First-principles data

At the PET-OMAD-S (machine-learned potential) level, HgCd<sub>4</sub>S<sub>2</sub>Te<sub>3</sub> [Cm, no. 8] shows a bulk modulus B of 46 GPa.
According to r2SCAN-L, neutral N in an interstitial position in IrRu<sub>4</sub> [R-3m, no. 166] (35-site supercell) has a DOS near E<sub>F</sub> (about ±0.4 eV) of 0.961 states/eV per atom.
At the HSE12s level, the (110) surface plane of Sn<sub>3</sub>Mn<sub>2</sub>O<sub>8</sub> [C2/m, no. 12] (thickness t = 10.5 Å) shows a total magnetic moment per atom of 0.77 μB/atom.
According to r2SCAN+rVV10, a neutral O vacancy (site 5 of 7) in Fe<sub>2</sub>PbP<sub>4</sub>O<sub>14</sub> [P-1, no. 2] (42-site supercell, all Δμ = 0 relative to the elemental phases) (remark: not the ground state) has a formation energy of 4.45 eV.
According to PBEsol, the (101) surface plane of Cu<sub>3</sub>Zr<sub>4</sub> [I4/mmm, no. 139] (thickness t = 12.7 Å) has a calculated E<sub>g</sub> of 0.00 eV.
At the BLYP level, the (100) surface plane of Ni<sub>2</sub>RhRu [I-4m2, no. 119] (thickness t = 7.2 Å) shows a DOS near E<sub>F</sub> (about ±0.2 eV) of 1.779 states/eV per atom.
According to HSE06, a Si-on-Sb substitution (next to 3 Al and 1 Ga) in Al<sub>3</sub>Ga<sub>5</sub>Sb<sub>8</sub> [Cmm2, no. 35] (sublattice concentration 1/16) (remark: doubtful: it includes the strain energy of another functional's geometry) has an energy of substitution of 1.38 eV.
At the optPBE-vdW level, Hf2B3 [Cmcm] shows a DOS near E<sub>F</sub> (about ±0.2 eV) of 0.321 states/eV per atom.